tetragonal SrTiO3 (space group I4/mcm), Mo on Ti's site, charge -1, spin 3/2, about C4h symmetry, nucleus: Ti with 6 O at 1.88 to 1.99 Å, 3.9 Å from the atom with the most spin, mean of 6 alike by hybrid DFT (HSE06) (remark: not checked against measurements; some of the distortion may be the host's own) → e²qQ/h of ⁴⁷Ti -12.4 MHz, asymmetry parameter of the electric-field-gradient (EFG) tensor 0.03
RuAl (ruthenium aluminide) (space group #221), germanium atoms randomly occupying aluminum lattice sites, 11.8 per 100 lattice sites, or 24% of the Al sites, atoms at rest, averaged over directions by PBEsol + Kubo-Greenwood → residual resistivity ρ0 4.0 μΩ cm, ρ_res/c (c = defect concentration) 0.34 μΩ cm per % of sites
single Cl atom inserted into amorphous Ta50N32O18, in one cell, at the highest saddle of the easiest endless path, with nearby atoms Ta 2.30, Ta 2.33, Ta 2.45, N 2.48, N 2.62, Ta 2.65, Ta 2.90 Å away, without zero-point energy by RPBE on rescaled r2SCAN geometries (remark: not checked against measurements; a cell of the glass isn't fully settled; the settled glass's own saddles weren't calculated, which makes the barrier unsure; an unconverged hop may be higher; for H in metallic glasses such barriers are mostly above the measured ones; a learned potential made the glass) → energy barrier to permeation per permeating atom measured from gas-phase Cl2 3.57 eV
non-crystalline In–Ga–Zn oxide with [In]:[Ga]:[Zn] = 1:4:1, In atom (bonded to 6 O at 2.10 to 2.25 Å), defect-free, quenched sample 4 by HSE06 on r2SCAN geometries (remark: such values missed their lab check, which had only other elements; a learned potential made the glass) → indium-115 quadrupolar coupling C_Q -63 MHz